{"compound": "La5In3", "space_group": "P63/mcm", "method": "PBE+D3(BJ)", "remark": "doubtful: it relaxed to a cell whose proportions differ from the given one's by over 8%", "lowest Γ-point phonon frequency excluding acoustic modes (imaginary reported as negative) [cm-1]": -95.01}
{"compound": "tetragonal KZnBi", "space_group": "P4/nmm", "method": "PBEsol", "lowest Γ-point phonon frequency excluding acoustic modes (imaginary reported as negative) [cm-1]": 20.95}
{"compound": "trigonal K3IBr2", "space_group": "P-3m1", "method": "MACE-MPA-0 (machine-learned potential)", "lowest Γ-point phonon frequency excluding acoustic modes (imaginary reported as negative) [cm-1]": 41.48}
{"compound": "trigonal ordered In0.25Ga0.75Se", "space_group": "P3m1", "method": "PET-MAD-S 1.6+D3(BJ) (machine-learned potential)", "lowest Γ-point phonon frequency excluding acoustic modes (imaginary reported as negative) [cm-1]": 18.81}
{"compound": "SnC8Si", "space_group": "Cm", "method": "PBEsol", "lowest Γ-point phonon frequency excluding acoustic modes (imaginary reported as negative) [cm-1]": 162.2}
{"compound": "cubic Ag2Y", "space_group": "Fd-3m", "method": "PBE", "lowest Γ-point phonon frequency excluding acoustic modes (imaginary reported as negative) [cm-1]": 55.21}
{"compound": "rhombohedral Na6CSe", "space_group": "R-3m", "method": "PET-OMat-S (machine-learned potential)", "lowest Γ-point phonon frequency excluding acoustic modes (imaginary reported as negative) [cm-1]": -39.71}
{"compound": "rhombohedral YCdInO4", "space_group": "R3m", "method": "SevenNet-0 (machine-learned potential)", "lowest Γ-point phonon frequency excluding acoustic modes (imaginary reported as negative) [cm-1]": 53.24}
{"compound": "trigonal AgCuCl2", "space_group": "P3m1", "system": "at p = 4 GPa", "method": "PBE+D4", "remark": "doubtful: it relaxed to a cell whose proportions differ from the given one's by over 8%", "lowest Γ-point phonon frequency excluding acoustic modes (imaginary reported as negative) [cm-1]": 43.56}
{"compound": "PbSi4C4Sn", "space_group": "Imm2", "method": "MACE-MPA-0 (machine-learned potential)", "lowest Γ-point phonon frequency excluding acoustic modes (imaginary reported as negative) [cm-1]": 50.90}
{"compound": "hexagonal Sc6GaTe2", "space_group": "P-62m", "method": "SevenNet-l3i5 (machine-learned potential)", "lowest Γ-point phonon frequency excluding acoustic modes (imaginary reported as negative) [cm-1]": 60.29}
{"compound": "tetragonal Al2GaAs3", "space_group": "I-4m2", "system": "biaxial ε∥ = +2%, (110) plane", "method": "GFN1-xTB (tight binding)", "lowest Γ-point phonon frequency excluding acoustic modes (imaginary reported as negative) [cm-1]": 58.52}
{"compound": "tetragonal YBaCuCrO5", "space_group": "P4mm", "method": "CHGNet 0.3.0 (machine-learned potential)", "lowest Γ-point phonon frequency excluding acoustic modes (imaginary reported as negative) [cm-1]": 64.97}
{"compound": "marcasite iron disulfide", "system": "biaxial ε∥ = +1%, (001) plane", "method": "PBE", "lowest Γ-point phonon frequency excluding acoustic modes (imaginary reported as negative) [cm-1]": 198.4}
{"compound": "WSTe", "system": "2D sheet", "method": "PBE", "lowest Γ-point phonon frequency excluding acoustic modes (imaginary reported as negative) [cm-1]": 149.2}
{"compound": "tetragonal Pb3ZnS2Te2", "space_group": "P4/mmm", "method": "MACE-MPA-0 (machine-learned potential)", "lowest Γ-point phonon frequency excluding acoustic modes (imaginary reported as negative) [cm-1]": -88.02}
{"compound": "cubic MgMnSc4Se8", "space_group": "F-43m", "method": "PET-OMat-S (machine-learned potential)", "lowest Γ-point phonon frequency excluding acoustic modes (imaginary reported as negative) [cm-1]": 63.24}
{"compound": "zinc-blende cadmium telluride", "space_group": "F-43m", "system": "biaxial ε∥ = -1.5%, (001) plane", "method": "PET-OMAD-S (machine-learned potential)", "lowest Γ-point phonon frequency excluding acoustic modes (imaginary reported as negative) [cm-1]": 145.4}
{"compound": "GaAl3N4", "space_group": "P-43m", "system": "+3.6% shear strain between [001] and [110]", "method": "CHGNet 0.3.0 (machine-learned potential)", "lowest Γ-point phonon frequency excluding acoustic modes (imaginary reported as negative) [cm-1]": 200.8}
{"compound": "hexagonal ordered Mn2Ga0.5Al0.5C", "space_group": "P-6m2", "method": "MACE-MPA-0 (machine-learned potential)", "lowest Γ-point phonon frequency excluding acoustic modes (imaginary reported as negative) [cm-1]": 73.00}
{"compound": "Co2Ni2Ru", "space_group": "R-3m", "method": "PET-OMat-S (machine-learned potential)", "remark": "not the ground state", "lowest Γ-point phonon frequency excluding acoustic modes (imaginary reported as negative) [cm-1]": 88.06}
{"compound": "monoclinic silica (SiO2)", "space_group": "C2/c", "system": "-1.5% uniaxial strain parallel to [010]", "method": "PBEsol", "lowest Γ-point phonon frequency excluding acoustic modes (imaginary reported as negative) [cm-1]": 66.38, "average high-frequency dielectric constant": 2.262, "n∞ (orientational average)": 1.504, "expt.": "unstrained SiO2 (amorphous): electronic permittivity 2.25; unstrained SiO2 (amorphous, fused quartz): refractive index 1.47 (approximate)"}
{"compound": "cubic Sr3ZnO4", "space_group": "Pm-3m", "method": "MACE-MPA-0+D3(BJ) (machine-learned potential)", "lowest Γ-point phonon frequency excluding acoustic modes (imaginary reported as negative) [cm-1]": -220.3}
{"compound": "Ge2SeTe", "space_group": "R-3m", "method": "PBEsol", "lowest Γ-point phonon frequency excluding acoustic modes (imaginary reported as negative) [cm-1]": -79.73}